First-principles data

Within r2SCAN with spin–orbit coupling, Cl<sub>6</sub>CsSbSr (P312, No. 149) is found to have a VB spin splitting of 2 meV and a spin splitting of the conduction band of 260 meV.
LaTiVO6 (P3) was studied in r2SCAN shifted to the HSE06 gap, where its refractive index in the long-wavelength limit equals 2.21, its electronic dielectric constant equals 4.89, its refractive index at a wavelength of 589 nm equals 2.30, its long-wavelength Δn equals 0.186, its Δn at 589 nm equals 0.218 and its Abbe value equals 19.
Al<sub>3</sub>Rh<sub>2</sub>Y (P6/mmm, No. 191) was studied in r2SCAN, where its V<sub>zz</sub> at the Y nucleus equals 10.2 ×10²¹ V/m², its asymmetry parameter η of the Y EFG tensor equals 0.00, its V<sub>zz</sub> at the Rh nucleus equals 6.42 ×10²¹ V/m², its asymmetry parameter η of the Rh EFG tensor equals 0.00, its V<sub>zz</sub> at the Al nucleus equals 3.21 ×10²¹ V/m² and its asymmetry parameter η of the Al EFG tensor equals 0.93.
Within r2SCAN, NbZn<sub>2</sub> (P6<sub>3</sub>/mmc, No. 194) is found to have an unscreened plasma energy of the conduction electrons of 2.44 eV, a minimum principal-axis bare plasma energy ħω_p,min of 2.31 eV, a lowest plasmon excitation energy of 16.74 eV, a localised surface plasmon Q factor (−ε<sub>1</sub>/ε<sub>2</sub>) for 633 nm light of 0.17, a solar absorptance of an opaque sample of 41 % and a visible transmittance T<sub>vis</sub> at a film thickness of 10 nm of 24 %.
AgCuZnGeTe4 (I-4) was studied in r2SCAN+rVV10, where its average QTAIM charge of Ag equals 0.09 e, its average QTAIM charge of Cu equals 0.21 e, its average QTAIM charge of Zn equals 0.58 e, its average QTAIM charge of Ge equals 0.45 e and its average QTAIM charge of Te equals -0.33 e.
Within r2SCAN, the 193Ir Mössbauer spectrum of Ca<sub>2</sub>CoIrN<sub>2</sub> (Pmmm, No. 47) is found to have an isomer shift (IS) at the Ir site relative to Ir metal of 1.72 mm/s.
Within r2SCAN with spin–orbit coupling, CaO<sub>9</sub>Ti<sub>4</sub> (P4/n, No. 85) is found to have a VB spin splitting of 0.00 meV, a k-linear spin-splitting coefficient of the valence band of 0.00 eV Å, a spin splitting of the conduction band of 0.00 meV and a spin-splitting parameter α of the conduction band of 0.00 eV Å.
KNaPb<sub>4</sub>Rb<sub>2</sub> (Cmcm, No. 63) was studied in r2SCAN, where its average QTAIM charge of Rb equals 0.71 e, its average QTAIM charge of K equals 0.78 e, its average QTAIM charge of Na equals 0.77 e and its average QTAIM charge of Pb equals -0.74 e.
AlAu<sub>8</sub>In<sub>2</sub> (C2/m, No. 12) was studied in r2SCAN, where its volume-normalised absorption cross-section of a small spherical particle in water over 400–700 nm equals 18 μm²/μm³ and its volume-normalised absorption cross-section of a small spherical particle in water over 700–1350 nm equals 2.1 μm²/μm³.
Ca<sub>3</sub>Cu<sub>2</sub>Ga<sub>3</sub> (Cmcm, No. 63) was studied in r2SCAN, where its width of the energy range where the principal components of Re ε differ in sign equals 0.00 eV and its interband ε<sub>2</sub> averaged over 800–2500 nm equals 41.
Within r2SCAN+rVV10 shifted to the HSE06 gap, Ba<sub>3</sub>Br<sub>8</sub>Rb<sub>2</sub> (C2/m, No. 12) is found to have a direct-transition absorption onset at α = 1 × 10⁴ cm⁻¹ of 5.82 eV, a computed absorption onset relative to the band gap of 0.15 eV, a direct-transition absorption onset at α = 10 × 10⁴ cm⁻¹ of 6.25 eV, an α<sub>direct</sub> at λ = 589 nm of 0.00 per μm and an ideal solar cell efficiency for a 0.5 μm thick absorber with direct absorption only of 0.0 %.
Within r2SCAN, Co<sub>3</sub>FeZr<sub>4</sub> (I4/mmm, No. 139) is found to have a mean Bader atomic volume of zirconium of 14.4 Å^3, a mean Bader atomic volume of iron of 18.6 Å^3 and a mean Bader atomic volume of cobalt of 18.5 Å^3.